Au$_{3}$In (Pmmn), spin-restricted
functional: DFT-PBE
shear modulus: 18 GPa
Young's modulus: 51 GPa

Ag$_{5}$Au$_{3}$Hg$_{4}$P$_{8}$ (P2/m)
functional: r2SCAN+rVV10
shear modulus: 19 GPa
Young's modulus: 53 GPa